Simulation summary

Within PET-OMat-S (machine-learned potential), FeRu2 (space group I4/mmm, tetragonal) is found to have an energy of formation of 0.2 eV per atom.
Within SOGGA, Al6Ga2Mn (space group P-6, hexagonal) is found to have a volume of 16 Å³ per atom.
Within rVV10, C4H2N2O4 (space group P2_1/c, monoclinic) (at 4.5 GPa) is found to have a volume of 9 Å³ per atom.
Within PET-MAD-S 1.6 (machine-learned potential), NiPtSi4Zr2 (space group Cmc2_1, orthorhombic) (+1.5% biaxial strain in the (001) plane) is found to have a volume of 16 Å³ per atom.
La4PdPtZn2 (space group Pmm2, orthorhombic) (on the lattice of La4PtNi2Pd) was studied in PBEsol, where its density of states within about 0.2 eV of the Fermi level equals 1.032 states/eV per atom.
Within WC, Al2Fe3Si (space group P-3m1, trigonal) is found to have a density of states within about 0.2 eV of the Fermi level of 1.015 states/eV per atom and a largest spin moment on one atom of 0.000 μB.
Within GAM, ordered Hg0.75Mg0.25Te (space group R3m, rhombohedral) is found to have an elastic constant C44 of 10.08 GPa, a Poisson's ratio (Hill average) of 0.311, a longitudinal speed of sound in a polycrystal of 2.642 km/s, a transverse speed of sound in a polycrystal of 1.383 km/s and an elastic Debye temperature of 136.4 K.
Within MACE-MPA-0 (machine-learned potential), LaAg5Se4 (space group C2/m) (-1.6% biaxial strain in the (100) plane) is found to have a volume of 25 Å³ per atom.
GeLi2Te3 (space group P1, triclinic) was studied in HSE12, where its hole mass (harmonic mean over directions) equals 0.827 m_e.
Within r²SCAN, PbTe2Zn (space group C2/m, monoclinic) is found to have a mean electron mass of 0.20 electron masses.
Within PBEsol, Sr2SnS3 (space group Immm) is found to have a volume of 26 Å³ per atom.
HfPbSe3 (space group Amm2, orthorhombic) was studied in PBEsol, where its volume equals 28 Å³ per atom.
CdSbP (space group R3m) was studied in LDA (remark: doubtful: it includes the strain energy of another functional's geometry), where its energy of formation equals 0.2 eV per atom.
Within MS-PBEl, LaFe7O12 (space group Im-3) is found to have a largest spin moment on one atom of 2.742 μB.
CaSe3Sn2 (space group Immm, orthorhombic) was studied in PET-OMat-S (machine-learned potential), where its volume equals 28 Å³ per atom.
BaBi2HfO8 (space group C2/m, monoclinic) was studied in r²SCAN, where its energy of formation equals -1.9 eV per atom.
CoCrPt6 (space group P4mm, tetragonal) (+2% biaxial strain in the (001) plane) was studied in PBEsol, where its net moment equals 0.0 μB per atom.
C54 TiGe2 (space group Fddd) (+1% biaxial strain in the (010) plane) was studied in PET-OMAD-S (machine-learned potential), where its energy relative to the unstrained cell equals 3.099 meV/atom and its mean in-plane stress, positive in tension equals 3.130 GPa.
Sr2TaNbN2O4 (space group P4cc) was studied in r²SCAN+rVV10, where its mean electron mass equals 0.57 electron masses.
Mg2Sc6O (space group Fm-3m) (-2.4% biaxial strain in the (001) plane) was studied in AM05, where its density of states within about 0.2 eV of the Fermi level equals 1.132 states/eV per atom.
Within HSE06+D3(BJ), Br8C10 (space group P2_1/c, monoclinic) (remark: doubtful: it includes the strain energy of another functional's geometry) is found to have an energy of formation of 0.1 eV per atom.
NOClF4 (space group I4cm) (at 2 GPa) was studied in HSE06+BSE, where its binding energy of the lowest direct exciton equals 1.295 eV and its energy of the lowest bright exciton equals 2.525 eV.
Within r²SCAN, Mg6PtRh2 (space group P-3m1, trigonal) (-1% biaxial strain in the (0001) plane) is found to have a volume of 16 Å³ per atom.
Within MACE-MPA-0 (machine-learned potential), NbCo3Al2 (space group P4/mmm) is found to have a volume of 13 Å³ per atom.